At the HSE06 hybrid DFT level, a neutral Co-site vacancy (V(Co)) (site 2 of 2) in MgCo (Fd-3m) (24-atom supercell, Mg-rich conditions) (remark: doubtful: it includes the strain energy of another functional's geometry) shows an E_f of 0.3 eV.
According to GGA-PBEsol, a neutral Pt-site vacancy (V(Pt)) (next to 1 Fe, 7 Ni and 4 Pt) in FePt6Ni5 (Cmmm) (36-atom host supercell, chemical potentials taken from the elemental phases) has an E_f of 2.0 eV.
At the SOGGA level, neutral antisite Pt on the Ni sublattice (Pt(Ni)) (site 2 of 3) in Ru3PtNi3Ge4 (P3m1) (33-atom host supercell, chemical potentials taken from the elemental phases) (remark: doubtful: it includes the strain energy of another functional's geometry) shows an E_f of 0.3 eV.
According to r2SCAN+rVV10, a neutral Mg-site vacancy (V(Mg)) (next to 12 Mg, 1 Ni and 1 Sr) in SrMg11Ni (C2/m) (52-atom host supercell, chemical potentials taken from the elemental phases) (remark: doubtful: it includes the strain energy of another functional's geometry) has an E_f of 1.0 eV.
At the GGA-PBEsol level, a neutral Ga-site vacancy (V(Ga)) in InGaSSe (Pmn21) (32-atom host supercell, chemical potentials taken from the elemental phases) shows an E_f of 3.2 eV.
According to DFT-LDA, a neutral Te-site vacancy (V(Te)) (site 3 of 5) in HfPd4Te5Se5 (P3m1) (45-atom host supercell, chemical potentials taken from the elemental phases) (remark: doubtful: it includes the strain energy of another functional's geometry) has an E_f of 1.5 eV.
According to HSE06 hybrid DFT, the neutral H interstitial (H(i)) in Ti2Au (I4/mmm) (27-atom supercell, Ti-rich conditions) (remark: doubtful: it includes the strain energy of another functional's geometry) has an E_f of -0.5 eV.
According to rMS-RPBEl, a neutral O interstitial in In4Ga3AlSb8 (Cm) (32-atom cell, from the pure elements) (remark: doubtful: it includes the strain energy of another functional's geometry) has an E_f of -1.9 eV.